We ran rSCAN on TaPb2AlO6 [Fm-3m, no. 225] and found that its hole eff. mass (directional harmonic avg.) is 0.465 m0.
When demicheleite-(Br) (bismuth sulfobromide) (+2.25% uniaxial strain along [010]) is calculated with PBE+D3, the hole eff. mass (directional harmonic avg.) is 0.750 m0.
We ran PBE on BAlN2 [Cm, no. 8] and found that its hole eff. mass (directional harmonic avg.) is 0.817 m0.
We ran r2SCAN on Cd3SeTe2 [P3m1, no. 156] and found that its hole eff. mass (directional harmonic avg.) is 0.261 m0.
When Cu3KO2 [R-3m, no. 166] (at 2.5 GPa) is calculated with PBE+D3(BJ), the hole eff. mass (directional harmonic avg.) is 3.485 m0.
We ran rev-vdW-DF2 on SnPbO2 [Cmc21] (+4.5% biaxial strain in the (001) plane) (remark: doubtful) and found that its hole eff. mass (directional harmonic avg.) is 2.099 m0.
When 3R-molybdenum diselenide (+1.5% biaxial strain in the (0001) plane, other dimensions held) is calculated with LDA, the hole eff. mass (directional harmonic avg.) is 0.836 m0, the ΔE vs. the undeformed cell is 6.123 meV per atom and the mean biaxial stress (tension positive) is 3.442 GPa. In the lab, MoSe2 (phase not stated) shows a hole mass of 0.75 m_e (monolayer, spin-resolved, heavier of two spin-split valence bands).
We ran PBEsol on CdY2Se4 [P3m1, no. 156] (at 1 GPa) and found that its hole eff. mass (directional harmonic avg.) is 1.480 m0.
We ran PBE on MoW3O12 [P4, no. 75] (-3% biaxial strain in the (001) plane) and found that its hole eff. mass (directional harmonic avg.) is 1.265 m0, its ΔE vs. the undeformed cell is 11.12 meV per atom and its mean biaxial stress (tension positive) is -4.641 GPa.
We ran PBEsol on an ultrathin sheet of Mo2SeS3 (+0.8% uniaxial strain along a shortest lattice vector) and found that its hole eff. mass (directional harmonic avg.) is 0.586 m0, its ΔE vs. the undeformed cell is 0.631 meV per atom and its 2D uniaxial stress σ (positive in tension) is 0.990 N/m.
When Pb4SSeTe2 [Pm, no. 6] is calculated with r2SCAN (remark: doubtful), the hole eff. mass (directional harmonic avg.) is 0.305 m0.
We ran rev-vdW-DF2 on TiGe3O8 [C2/m] and found that its hole eff. mass (directional harmonic avg.) is 1.543 m0.
We ran PBE+D3 on BiSrSbO6 [P312, no. 149] (at 15 GPa) (remark: doubtful) and found that its hole eff. mass (directional harmonic avg.) is 2.680 m0.
We ran r2SCAN on Al6N5P [Cm, no. 8] (-1% biaxial strain in the (001) plane) (remark: doubtful) and found that its hole eff. mass (directional harmonic avg.) is 0.398 m0.
When HfNiSi [F-43m] (+1.5% biaxial strain in the (001) plane) is calculated with r2SCAN, the hole eff. mass (directional harmonic avg.) is 0.551 m0.
We ran GLLB-SC on Ge3SiO8 [P2/m, no. 10] (at 10 GPa) and found that its hole eff. mass (directional harmonic avg.) is 1.585 m0.